Zn$_{5}$HgSe$_{6}$ in P1, neutral selenium vacancy (site 3 of 6), 24-atom supercell by DFT-r2SCAN => average outward breathing displacement of the defect's nearest neighbours -0.185 Å, maximum atomic displacement in the host lattice 0.813 Å
Zr2Ti2NbN5 in R3m, neutral Nb-on-Ti antisite (site 2 of 2), 40-atom cell by DFT-r2SCAN => average outward breathing displacement of the defect's nearest neighbours 0.041 Å